wurtzite ZnO alloyed with Ca at 4.17% of the cation sites (stress-free, one quasi-random Zn46Ca2O48 cell, lowest unconstrained path found for polarization reversal in 48 formula units) was studied in HSE06 on r2SCAN+rVV10 geometries (remark: not checked against measurements), where its energy barrier to polarisation reversal, ΔEb equals 49.6 meV per formula unit.

polar orthorhombic (Pca21) HfO2 with Yb on 12.5% of the cation sites and compensating vacancies on 3.12% of the O sites (stress-free, one quasi-random Hf28Yb4O62 cell, lowest unconstrained path found for polarization reversal in 32 formula units) was studied in LDA (remark: not checked against measurements), where its energy barrier to polarisation reversal, ΔEb equals 29.3 meV per formula unit.

Pca2₁ HfO2 with 12.5% Ta on cation sites and 6.25% N on anion sites (stress-free, one quasi-random Hf28Ta4O60N4 cell, uniform polarization reversal through the tetragonal structure) was studied in PBEsol (remark: not checked against measurements; the tetragonal structure is distorted), where its energy barrier to polarisation reversal, ΔEb equals 79.4 meV per formula unit, its total energy change on polarization reversal with the dopant configuration frozen equals -0.4 meV per formula unit and its ferroelectric polarization Ps along c, half of the total reversal 2P_s equals 55.2 μC/cm².

Within LDA, polar orthorhombic (Pca21) ZrO2 with Mg on 3.12% of the cation sites and compensating vacancies on 1.56% of the O sites ((111) film at -1% biaxial strain, one quasi-random Zr31MgO63 cell, lowest unconstrained path found for polarization reversal in 32 formula units) (remark: not checked against measurements) is found to have an energy barrier to polarisation reversal, ΔEb of 20.9 meV per formula unit.

polar orthorhombic (Pca21) ZrO2 with Ga on 3.12% of the cation sites, Sc on 3.12% of the cation sites and compensating vacancies on 1.56% of the O sites (stress-free, one quasi-random Zr30GaScO63 cell, uniform polarization reversal through the tetragonal structure) was studied in r2SCAN+rVV10 (remark: not checked against measurements), where its energy barrier to polarisation reversal, ΔEb equals 38.6 meV per formula unit, its total energy change on polarization reversal with the dopant configuration frozen equals 31.8 meV per formula unit and its ferroelectric polarization Ps along c, half of the total reversal 2P_s equals 46.8 μC/cm².

orthorhombic Pca2₁ HfO2 with Ce on 12.5% of cation sites, the dopants ordered in consecutive neighbouring cation planes perpendicular to the polar phase's a axis (stress-free, Hf28Ce4O64 cell, uniform polarization reversal with oxygen crossing the cation planes, through Pbcm) was studied in PBEsol (remark: not checked against measurements), where its energy barrier to polarisation reversal, ΔEb equals 160.7 meV per formula unit, its total energy change on polarization reversal with the dopant configuration frozen equals 0.0 meV per formula unit and its ferroelectric polarization Ps along c, half of the total reversal 2P_s equals 69.2 μC/cm².

wurtzite AlN with Zn on 12.5% of the cation sites and Hf on 12.5% of the cation sites (stress-free, one quasi-random Al36Zn6Hf6N48 cell, uniform polarization reversal through the layered hexagonal structure) was studied in r2SCAN+rVV10 (remark: not checked against measurements), where its energy barrier to polarisation reversal, ΔEb equals 165.9 meV per formula unit, its total energy change on polarization reversal with the dopant configuration frozen equals -8.0 meV per formula unit and its ferroelectric polarization Ps along c, half of the total reversal 2P_s equals 121.7 μC/cm².

polar orthorhombic (Pca21) HfO2 with La on 6.25% of the cation sites, Ce on 3.12% of the cation sites and compensating vacancies on 1.56% of the O sites (stress-free, one quasi-random Hf29La2CeO63 cell, uniform polarization reversal with oxygen crossing the cation planes, through Pbcm) was studied in LDA (remark: not checked against measurements), where its energy barrier to polarisation reversal, ΔEb equals 145.0 meV per formula unit, its total energy change on polarization reversal with the dopant configuration frozen equals -0.7 meV per formula unit and its ferroelectric polarization Ps along c, half of the total reversal 2P_s equals 69.0 μC/cm².

Within PBEsol, polar orthorhombic (Pca21) ZrO2 with Sc on 3.12% of the cation sites and Nb on 3.12% of the cation sites (stress-free, one quasi-random Zr30ScNbO64 cell, uniform polarization reversal with oxygen crossing the cation planes, through Pbcm) (remark: not checked against measurements) is found to have an energy barrier to polarisation reversal, ΔEb of 133.1 meV per formula unit, a total energy change on polarization reversal with the dopant configuration frozen of -0.2 meV per formula unit and a ferroelectric polarization Ps along c, half of the total reversal 2P_s of 66.5 μC/cm².

polar o-ZrO2 co-doped on the cation sublattice with Y (12.5%) and Mo (6.25%) (stress-free, one quasi-random Zr26Y4Mo2O64 cell, uniform polarization reversal with oxygen crossing the cation planes, through Pbcm) was studied in r2SCAN+rVV10 (remark: not checked against measurements), where its energy barrier to polarisation reversal, ΔEb equals 149.9 meV per formula unit, its total energy change on polarization reversal with the dopant configuration frozen equals 3.3 meV per formula unit and its ferroelectric polarization Ps along c, half of the total reversal 2P_s equals 71.0 μC/cm².

Within HSE06 on r2SCAN+rVV10 geometries, polar o-HfO2 co-doped on the cation sublattice with Lu (6.25%) and Nb (6.25%) (stress-free, one quasi-random Hf28Lu2Nb2O64 cell, uniform polarization reversal with the polar and spacer layers swapping roles) (remark: not checked against measurements; may be too low, as this method's own top may lie elsewhere; another path to the same state is lower) is found to have an energy barrier to polarisation reversal, ΔEb of 38.0 meV per formula unit.

Within r2SCAN, polar orthorhombic (Pca21) Hf0.5Zr0.5O2 ((111) film at -2% biaxial strain, one quasi-random Hf16Zr16O64 cell, uniform polarization reversal with oxygen crossing the cation planes, through Pbcm) (remark: not checked against measurements) is found to have an energy barrier to polarisation reversal, ΔEb of 146.0 meV per formula unit and a ferroelectric polarization Ps along c, half of the total reversal 2P_s of 66.5 μC/cm².

Within r2SCAN+rVV10, wurtzite AlN alloyed with Sc at 16.7% of the cation sites ((0001) film at +1% biaxial strain, one quasi-random Al40Sc8N48 cell, uniform polarization reversal through the layered hexagonal structure) (remark: not checked against measurements) is found to have an energy barrier to polarisation reversal, ΔEb of 259.3 meV per formula unit and a total energy change on polarization reversal with the dopant configuration frozen of 0.9 meV per formula unit.

Within HSE06 on r2SCAN+rVV10 geometries, wurtzite AlN alloyed with Lu at 16.7% of the cation sites ((0001) film at 0% biaxial strain, one quasi-random Al40Lu8N48 cell, lowest unconstrained path found for polarization reversal in 48 formula units) (remark: not checked against measurements) is found to have an energy barrier to polarisation reversal, ΔEb of 72.0 meV per formula unit.

Within HSE06 on r2SCAN+rVV10 geometries, Si-alloyed polar Pca2₁ HfO2 with Si on 6.25% of cation sites ((001) film at -2% biaxial strain, one quasi-random Hf30Si2O64 cell, lowest unconstrained path found for polarization reversal in 32 formula units) (remark: not checked against measurements; the saddle is unconfirmed) is found to have an energy barrier to polarisation reversal, ΔEb of 10.8 meV per formula unit.

polar orthorhombic (Pca21) Hf0.5Zr0.5O2 with Al on 6.25% of the cation sites and compensating vacancies on 1.56% of the O sites ((111) film at -1% biaxial strain, one quasi-random Hf15Zr15Al2O63 cell, lowest unconstrained path found for polarization reversal in 32 formula units) was studied in PBEsol (remark: not checked against measurements), where its energy barrier to polarisation reversal, ΔEb equals 20.6 meV per formula unit.

Within LDA, wurtzite Al0.75Sc0.25N with Y on 16.7% of the cation sites ((0001) film at -1% biaxial strain, one quasi-random Al28Sc12Y8N48 cell, lowest unconstrained path found for polarization reversal in 48 formula units) (remark: not checked against measurements) is found to have an energy barrier to polarisation reversal, ΔEb of 57.2 meV per formula unit.

wurtzite Al0.67Sc0.33N with Gd on 8.33% of the cation sites (stress-free, one quasi-random Al28Sc16Gd4N48 cell, lowest unconstrained path found for polarization reversal in 48 formula units) was studied in HSE06 on r2SCAN+rVV10 geometries (remark: not checked against measurements), where its energy barrier to polarisation reversal, ΔEb equals 60.0 meV per formula unit.

Within r2SCAN, (Mg, Si)-codoped w-GaN with Mg on 12.5% and Si on 12.5% of cation sites (stress-free, one quasi-random Ga36Mg6Si6N48 cell, lowest unconstrained path found for polarization reversal in 48 formula units) (remark: not checked against measurements) is found to have an energy barrier to polarisation reversal, ΔEb of 92.1 meV per formula unit.

Ce-alloyed polar Pca2₁ HfO2 with Ce on 6.25% of cation sites ((001) film at +2% biaxial strain, one quasi-random Hf30Ce2O64 cell, uniform polarization reversal with the polar and spacer layers swapping roles) was studied in HSE06 on r2SCAN+rVV10 geometries (remark: not checked against measurements; the path passes a structure below both polar states; may be too low, as this method's own top may lie elsewhere), where its energy barrier to polarisation reversal, ΔEb equals 10.9 meV per formula unit.

Ge-alloyed polar Pca2₁ Hf0.5Zr0.5O2 with Ge on 6.25% of cation sites ((111) film at -2% biaxial strain, one quasi-random Hf15Zr15Ge2O64 cell, uniform polarization reversal with the polar and spacer layers swapping roles) was studied in HSE06 on r2SCAN+rVV10 geometries (remark: not checked against measurements), where its energy barrier to polarisation reversal, ΔEb equals 13.4 meV per formula unit.

Within LDA, polar orthorhombic (Pca21) Hf0.25Zr0.75O2 (stress-free, one quasi-random Zr24Hf8O64 cell, uniform polarization reversal with oxygen crossing the cation planes, through Pbcm) (remark: not checked against measurements) is found to have an energy barrier to polarisation reversal, ΔEb of 139.5 meV per formula unit and a ferroelectric polarization Ps along c, half of the total reversal 2P_s of 66.4 μC/cm².

polar orthorhombic (Pca21) HfO2 with Al on 6.25% of the cation sites, Ce on 3.12% of the cation sites and compensating vacancies on 1.56% of the O sites (stress-free, one quasi-random Hf29Al2CeO63 cell, uniform polarization reversal with oxygen crossing the cation planes, through Pbcm) was studied in PBEsol (remark: not checked against measurements; includes an atom's hop to another site), where its energy barrier to polarisation reversal, ΔEb equals 162.9 meV per formula unit, its total energy change on polarization reversal with the dopant configuration frozen equals 14.5 meV per formula unit and its ferroelectric polarization Ps along c, half of the total reversal 2P_s equals 75.6 μC/cm².

Within PBEsol, polar o-HfO2 co-doped on the cation sublattice with La (6.25%) and Nb (6.25%) (stress-free, one quasi-random Hf28La2Nb2O64 cell, lowest unconstrained path found for polarization reversal in 32 formula units) (remark: not checked against measurements) is found to have an energy barrier to polarisation reversal, ΔEb of 40.4 meV per formula unit.

Within PBEsol, polar orthorhombic (Pca21) ZrO2 with Sc on 6.25% of the cation sites and compensating vacancies on 1.56% of the O sites ((111) film at -3% biaxial strain, one quasi-random Zr30Sc2O63 cell, uniform polarization reversal with the polar and spacer layers swapping roles) (remark: not checked against measurements) is found to have an energy barrier to polarisation reversal, ΔEb of 32.7 meV per formula unit, a total energy change on polarization reversal with the dopant configuration frozen of 20.9 meV per formula unit and a ferroelectric polarization Ps along c, half of the total reversal 2P_s of 56.6 μC/cm².

polar orthorhombic (Pca21) ZrO2 with Y on 6.25% of the cation sites and compensating vacancies on 1.56% of the O sites ((111) film at -2% biaxial strain, one quasi-random Zr30Y2O63 cell, lowest unconstrained path found for polarization reversal in 32 formula units) was studied in r2SCAN (remark: not checked against measurements), where its energy barrier to polarisation reversal, ΔEb equals 23.4 meV per formula unit.

Within PBEsol, orthorhombic Pca2₁ HfO2 ((011) film at -2% biaxial strain, uniform polarization reversal through the tetragonal structure) (remark: not checked against measurements) is found to have an energy barrier to polarisation reversal, ΔEb of 70.6 meV per formula unit and a ferroelectric polarization Ps along c, half of the total reversal 2P_s of 58.4 μC/cm².

orthorhombic Pca2₁ ZrO2 ((001) film at +2% biaxial strain, uniform polarization reversal with oxygen crossing the cation planes, through Pbcm) was studied in r2SCAN (remark: not checked against measurements), where its energy barrier to polarisation reversal, ΔEb equals 157.2 meV per formula unit and its ferroelectric polarization Ps along c, half of the total reversal 2P_s equals 72.2 μC/cm².

Within HSE06 on r2SCAN+rVV10 geometries, polar orthorhombic (Pca21) Hf0.5Zr0.5O2 with Ga on 6.25% of the cation sites and compensating vacancies on 1.56% of the O sites ((111) film at -1% biaxial strain, one quasi-random Hf15Zr15Ga2O63 cell, lowest unconstrained path found for polarization reversal in 32 formula units) (remark: not checked against measurements) is found to have an energy barrier to polarisation reversal, ΔEb of 17.6 meV per formula unit.

polar orthorhombic (Pca21) ZrO2 with Si on 3.12% of the cation sites and uncompensated vacancies on 3.12% of the O sites (stress-free, one quasi-random Zr31SiO62 cell, uniform polarization reversal through the tetragonal structure) was studied in r2SCAN+rVV10 (remark: not checked against measurements), where its energy barrier to polarisation reversal, ΔEb equals 25.1 meV per formula unit, its total energy change on polarization reversal with the dopant configuration frozen equals 15.6 meV per formula unit and its ferroelectric polarization Ps along c, half of the total reversal 2P_s equals 49.8 μC/cm².

Within r2SCAN, (Ca, Si)-codoped w-AlN with Ca on 4.17% and Si on 4.17% of cation sites (stress-free, one quasi-random Al44Ca2Si2N48 cell, uniform polarization reversal through the layered hexagonal structure) (remark: not checked against measurements) is found to have an energy barrier to polarisation reversal, ΔEb of 257.4 meV per formula unit, a total energy change on polarization reversal with the dopant configuration frozen of 2.5 meV per formula unit and a ferroelectric polarization Ps along c, half of the total reversal 2P_s of 133.4 μC/cm².

(Zn, Ti)-codoped w-GaN with Zn on 16.7% and Ti on 16.7% of cation sites (stress-free, one quasi-random Ga32Zn8Ti8N48 cell, uniform polarization reversal through the layered hexagonal structure) was studied in HSE06 on r2SCAN+rVV10 geometries (remark: not checked against measurements), where its energy barrier to polarisation reversal, ΔEb equals 312.6 meV per formula unit.